Calculations on a neutral Ge-on-Se antisite in Ge4SSeTe2 (R3m) (32-atom cell, from the pure elements) with MS1 (remark: doubtful: it includes the strain energy of another functional's geometry) yield an energy of formation of 1.31 eV.
With r2SCAN, we obtain for neutral antisite Cd on the Zn sublattice (CdZn) (site 1 of 4) in Cd3Zn5Te8 (#25) (32 atoms per supercell, pure elements as reference) an energy of formation of 0.03 eV.
With r2SCAN, we obtain for a neutral Ir vacancy in NbIrNi4 (F-43m) (24-atom cell, from the pure elements) an energy of formation of 2.72 eV.
With r2SCAN, we obtain for a neutral Se-on-S antisite (site 1 of 2) in Zn7S4Se3 (R3) (28-atom cell, from the pure elements) an energy of formation of 0.33 eV.
Calculations on a neutral O vacancy (next to 2 Ge and 1 Sc) in Sc4GeO8 (C2/m) (26-atom cell, from the pure elements) with r²SCAN+D3(BJ)-ATM (remark: doubtful: it includes the strain energy of another functional's geometry) yield an energy of formation of 4.73 eV.
Calculations on a neutral Zn vacancy (VZn) in ZnCN2 (#166) (32 atoms per supercell, pure elements as reference) with HSE06 (remark: doubtful: it includes the strain energy of another functional's geometry) yield an energy of formation of 4.79 eV.
Calculations on a neutral Te vacancy (VTe) (next to 3 La, 1 Sc and 2 Y) in La3Y2ScTe6 (#12) (36 atoms per supercell, pure elements as reference) with HSE06 (remark: doubtful: it includes the strain energy of another functional's geometry) yield an energy of formation of 3.96 eV.
With r2SCAN, we obtain for a neutral N vacancy (6-fold site) in LiSr2Fe2N3 (C2/c) (32-atom cell, from the pure elements) an energy of formation of 3.04 eV.